Q: What does DFT (r2SCAN) give for MnCd2S3 [Cm]?
A: The mass per unit volume is 4.32 g/cm^3, the energy relative to competing phases is 13 meV/atom and the atomisation energy per atom is 3.27 eV per atom.

Task: estimate the DFT (r2SCAN) result for La2OF4 [Cc].
Answer: mass per unit volume 6.33 g/cm^3 and atomisation energy per atom 6.33 eV per atom

Task: estimate the DFT (r2SCAN) result for Sn4LiK2Cs [Cmcm].
Answer: mass per unit volume 3.66 g/cm^3 and atomisation energy per atom 2.51 eV per atom

Task: estimate the DFT (r2SCAN) result for CoCaN [P21/c].
Answer: mass per unit volume 4.59 g/cm^3, energy relative to competing phases 322 meV/atom, atomisation energy per atom 4.25 eV per atom and DOS at E_F 0.09 per eV per atom

Q: What does r²SCAN+rVV10 give for spinel CdY2S4?
A: The mass per unit volume is 3.95 g/cm^3, the energy relative to competing phases is 6 meV/atom and the atomisation energy per atom is 5.14 eV per atom.
In the lab, it shows a density of 3.94 g/cm³ (spinel, calculated from X-ray cell).

Q: What does DFT (r2SCAN) give for CoGdC4 [Cmmm]?
A: The mass per unit volume is 6.25 g/cm^3, the energy relative to competing phases is 310 meV/atom, the atomisation energy per atom is 6.46 eV per atom and the DOS at E_F is 0.16 per eV per atom.

Task: estimate the DFT (PBE) result for WTa4B4 [Immm].
Answer: mass per unit volume 14.73 g/cm^3, atomisation energy per atom 8.05 eV per atom and DOS at E_F 0.24 per eV per atom

Q: What does DFT (r2SCAN) give for AlHg2CsS4 [C2221]?
A: The mass per unit volume is 5.43 g/cm^3, the energy relative to competing phases is 75 meV/atom and the atomisation energy per atom is 2.94 eV per atom.

Task: estimate the DFT (r2SCAN) result for GaIn2Au2 [P63/mmc].
Answer: mass per unit volume 10.48 g/cm^3, atomisation energy per atom 3.10 eV per atom and DOS at E_F 0.33 per eV per atom

Q: What does DFT (PBE) give for Ta2Hf3Fe2O13 [C2/m]?
A: The mass per unit volume is 7.36 g/cm^3, the energy relative to competing phases is 125 meV/atom and the atomisation energy per atom is 6.94 eV per atom.

Q: What does r²SCAN+U give for V2LiO4 spinel?
A: The mass per unit volume is 4.09 g/cm^3.

Q: What does DFT (r2SCAN) give for Ag2Li4F11 [Amm2]?
A: The mass per unit volume is 3.67 g/cm^3, the energy relative to competing phases is 49 meV/atom and the atomisation energy per atom is 3.31 eV per atom.

Task: estimate the DFT (r2SCAN) result for Tl2TeCl6 [Fm-3m].
Answer: mass per unit volume 4.76 g/cm^3, energy relative to competing phases -42 meV/atom and atomisation energy per atom 2.55 eV per atom

Task: estimate the DFT (PBE) result for LiLuF4 [I41/a].
Answer: mass per unit volume 5.97 g/cm^3, energy relative to competing phases -25 meV/atom and atomisation energy per atom 5.43 eV per atom
Measurements on it find a density of 6.19 g/cm³ (scheelite, single crystal).

Q: What does DFT (PBEsol) give for SnNi2La5 [I4/mcm]?
A: The mass per unit volume is 7.21 g/cm^3 and the DOS at E_F is 0.85 per eV per atom.

Task: estimate the DFT (r2SCAN) result for Ba2OI2 [Ibam].
Answer: mass per unit volume 4.95 g/cm^3 and atomisation energy per atom 4.37 eV per atom